* NbSe2 (space group No. 194), nanosheet, number of layers: 2: PBE+D3(BJ) cleaving energy 0.59 J/m²
* α-GeSe (space group No. 62), nanosheet, number of layers: 2: rev-vdW-DF2 (remark: doubtful) cleaving energy 0.47 J/m²
* HfSeTe (space group No. 156), nanosheet, 1-layer slab: DFT-LDA cleaving energy 0.25 J/m²
* α-V2O5 (space group No. 59), nanosheet, 1-layer slab: PBE+D3(BJ) cleaving energy 0.41 J/m²
* YGaSe3 (space group No. 156), nanosheet, number of layers: 2: PBE+D3(BJ) cleaving energy 0.52 J/m²
* SnPtS2Se2 (space group No. 12), nanosheet, 1-layer slab: PBE+D3(BJ) cleaving energy 0.44 J/m²
* H2P2ZrO6 (space group No. 164), nanosheet, number of layers: 2: DFT-LDA cleaving energy 0.23 J/m²
* SnO (space group No. 31), nanosheet, number of layers: 2: PBE+D3 cleaving energy 0.39 J/m²